First-principles data

With transition-state theory on rev-vdW-DF2//r2SCAN+rVV10, we obtain for pyrrole adsorbed on bare W(110) slab (A = 1.13 nm² per cell) (remark: this method missed its lab check on desorption) an Arrhenius activation energy for molecular desorption (250 °C) of 2.35 eV, a common logarithm of k_des in s⁻¹ for the molecularly adsorbed species leaving intact at 150 °C of -9.3, a common logarithm of k_des in s⁻¹ for the molecularly adsorbed species leaving intact at 250 °C of -4.0, a common logarithm of k_des in s⁻¹ for the molecularly adsorbed species leaving intact at 350 °C of -0.3 and a common logarithm of k_des in s⁻¹ for the molecularly adsorbed species leaving intact at 450 °C of 2.2.
Calculations on bis(ethylcyclopentadienyl)ruthenium adsorbed on a full inhibitor layer of thiophene (bound by thiophene → C4H3S* + ½ H2; 3.9 per nm²), less one molecule per cell, on TiN (100), bare (A = 1.78 nm² per cell) with transition-state theory on rev-vdW-DF2//r2SCAN+rVV10 (remark: not checked against measurements; with estimated vibrations) yield an Arrhenius activation energy for molecular desorption (250 °C) of 0.89 eV, a common logarithm of k_des in s⁻¹ for the molecularly adsorbed species leaving intact at 150 °C of 7.6, a common logarithm of k_des in s⁻¹ for the molecularly adsorbed species leaving intact at 250 °C of 9.7 and a common logarithm of k_des in s⁻¹ for the molecularly adsorbed species leaving intact at 350 °C of 11.0.
With transition-state theory on ωB97M-V//r2SCAN+rVV10, we obtain for bis(tert-butylimido)bis(dimethylamido)molybdenum adsorbed on a full inhibitor layer of butylphosphonic acid (bound by BuPO3H2 + OH* → PC4H10O3* + H2O; 3.4 per nm²) on amorphous SiO2 with 4.1 OH per nm² (1.45 nm² cell) (remark: not checked against measurements; one patch of a glass that a learned potential made; the slab has a lower form; with estimated vibrations) an Arrhenius activation energy for molecular desorption (250 °C) of 0.96 eV, a common logarithm of k_des in s⁻¹ for the molecularly adsorbed species leaving intact at 150 °C of 8.2, a common logarithm of k_des in s⁻¹ for the molecularly adsorbed species leaving intact at 250 °C of 10.5 and a common logarithm of k_des in s⁻¹ for the molecularly adsorbed species leaving intact at 350 °C of 11.9.
Calculations on dicarbonyl(methylcyclopentadienyl)(nitrosyl)molybdenum adsorbed on β-Si3N4(0001) with 6.0 OH and 6.0 NH per nm² (1.50 nm² cell) with transition-state theory on r2SCAN+rVV10 (remark: not checked against measurements; the slab has a lower form) yield an Arrhenius activation energy for molecular desorption (250 °C) of 0.71 eV, a log10(ν_des / s⁻¹) for desorption of the intact molecule at 250 °C of 17.8, a common logarithm of k_des in s⁻¹ for the molecularly adsorbed species leaving intact at 150 °C of 9.3, a common logarithm of k_des in s⁻¹ for the molecularly adsorbed species leaving intact at 250 °C of 11.0, a common logarithm of k_des in s⁻¹ for the molecularly adsorbed species leaving intact at 350 °C of 12.1 and a common logarithm of k_des in s⁻¹ for the molecularly adsorbed species leaving intact at 450 °C of 12.8.
With transition-state theory on r2SCAN+rVV10, we obtain for MoOF4 adsorbed on a full inhibitor layer of bis(dimethylamino)dimethylsilane (bound by SiMe2(NMe2)2 → SiC6H17N2* + ½ H2; 2.0 per nm²) on bare Mo(110) slab (A = 1.54 nm² per cell) (remark: not checked against measurements; the inhibitors move aside, over an unknown barrier; with estimated vibrations) an Arrhenius activation energy for molecular desorption (400 °C) of 3.90 eV, a log10(ν_des / s⁻¹) for desorption of the intact molecule at 400 °C of 17.2, a common logarithm of k_des in s⁻¹ for the molecularly adsorbed species leaving intact at 250 °C of -20.4, a common logarithm of k_des in s⁻¹ for the molecularly adsorbed species leaving intact at 400 °C of -12.0 and a common logarithm of k_des in s⁻¹ for the molecularly adsorbed species leaving intact at 550 °C of -6.7.
Calculations on dichlorobis(cyclopentadienyl)hafnium adsorbed on a full inhibitor layer of acetylacetone (enol) (bound by Hacac + OH* → C5H7O2* + H2O; 3.3 per nm²) on amorphous HfO2 with 6.7×10¹⁴ OH/cm² (A = 1.19 nm² per cell) with transition-state theory on r2SCAN+rVV10 (remark: not checked against measurements; one patch of a glass that a learned potential made; with estimated vibrations) yield an Arrhenius activation energy for molecular desorption (250 °C) of 0.57 eV, a log10(ν_des / s⁻¹) for desorption of the intact molecule at 250 °C of 17.6, a common logarithm of k_des in s⁻¹ for the molecularly adsorbed species leaving intact at 150 °C of 10.8, a common logarithm of k_des in s⁻¹ for the molecularly adsorbed species leaving intact at 250 °C of 12.1 and a common logarithm of k_des in s⁻¹ for the molecularly adsorbed species leaving intact at 350 °C of 13.0.
With transition-state theory on rev-vdW-DF2//r2SCAN+rVV10, we obtain for methoxytrimethylsilane adsorbed on amorphous Al2O3 with 7.2×10¹⁴ OH/cm² (A = 1.11 nm² per cell) (remark: not checked against measurements; one patch of a glass that a learned potential made; the slab has a lower form) an Arrhenius activation energy for molecular desorption (250 °C) of 0.91 eV, a common logarithm of k_des in s⁻¹ for the molecularly adsorbed species leaving intact at 150 °C of 8.1, a common logarithm of k_des in s⁻¹ for the molecularly adsorbed species leaving intact at 250 °C of 10.2, a common logarithm of k_des in s⁻¹ for the molecularly adsorbed species leaving intact at 350 °C of 11.6 and a common logarithm of k_des in s⁻¹ for the molecularly adsorbed species leaving intact at 450 °C of 12.6.
With transition-state theory on rev-vdW-DF2//r2SCAN+rVV10, we obtain for (cyclopentadienyl)tris(dimethylamido)hafnium adsorbed on a full inhibitor layer of trichloro(propyl)silane (bound by Si(nPr)Cl3 → SiC3H7Cl2* + Cl*; 2.0 per nm²) on bare Cu(111) slab (A = 1.48 nm² per cell) (remark: not checked against measurements; with estimated vibrations) an Arrhenius activation energy for molecular desorption (250 °C) of 0.63 eV, a common logarithm of k_des in s⁻¹ for the molecularly adsorbed species leaving intact at 150 °C of 11.5 and a common logarithm of k_des in s⁻¹ for the molecularly adsorbed species leaving intact at 250 °C of 13.0.